Simulation summary

| Formula | System | Method | Remark | Result |
|---|---|---|---|---|
| (101)-oriented alpha-cristobalite SiO₂ with a silanol number of 4.9 OH/nm2 (all single silanols) | reaction O-Zr(NEtMe)3* + H2O + H2O → O-Zr(NEtMe)2(OH)* + HNEtMe + H2O (co-reactant's ligand exchange; following O-H* + Zr(NEtMe)4 → O-Zr(NEtMe)3* + HNEtMe; the grafted Zr is bonded to one O and one OH of the surface), 1.63 nm² cell | HSE06-D3(BJ)//r2SCAN+rVV10 | - | theoretical initial band gap Eg of the thin slab with its surface states 4.36 eV; E_HOMO − E_vac of the slab before the reaction step -5.38 eV; E_LUMO − E_vac of the slab before reaction -1.03 eV |
| hydrogen-passivated Si(100)-2×1 surface with one hydrogen atom on each dimer atom | etch step (*Si)SiI3 → *SiI + SiI2(g) (SiI2 leaving; once the site has reacted with 2 HI), 1.18 nm² cell | HSE06-D3(BJ)//r2SCAN+rVV10 | its k-points omit Γ, so the gap may be too wide; may include the relief of strain in an etched pit | theoretical band gap Eg of the thin slab after reaction (surface states included, any gas-phase product removed) 2.27 eV; highest occupied orbital energy ε_HOMO of the slab relative to E_vac (post-step, any volatile product removed) -5.66 eV; slab LUMO energy vs. vacuum after reaction, with any gas-phase product removed -3.38 eV |
| Ge(111), with one Cl on each top Ge atom | etch step F(g) → F (on the site's own Ge), with none of the surface's bonds parted (the first reaction of F• near the Ge-Ge back bond of (*Ge)3GeCl), 1.25 nm² cell | HSE06-D3(BJ)//r2SCAN+rVV10 | a state is metallic, and so sensitive to the k-mesh; its electronic state is in doubt; its k-points omit Γ, so the gap may be too wide | theoretical thin-slab band gap including surface states with the products adsorbed 0.00 eV |
| β-Si3N4(10-10) with 4.5 NH2 and 4.5 NH per nm² | etch step (*N)SiF3 + HF(g) → *NH + SiF4(g) (HF breaking the last Si-N back bond; once the site has reacted with 2 HF; the site also has a dative bond to *NH2), 1.32 nm² cell | HSE06-D3(BJ)//r2SCAN+rVV10 | - | theoretical energy gap Eg of the thin slab with its surface states prior to the reaction 4.70 eV; E_HOMO − E_vac of the slab before reaction -5.64 eV; vacuum-aligned LUMO level of the starting slab -0.94 eV; theoretical transition-state bandgap of the thin slab with surface states 4.77 eV; theoretical band gap Eg of the thin slab after reaction (surface states included, any gas-phase product removed) 4.59 eV; highest occupied orbital energy ε_HOMO of the slab relative to E_vac (post-step, any volatile product removed) -5.46 eV |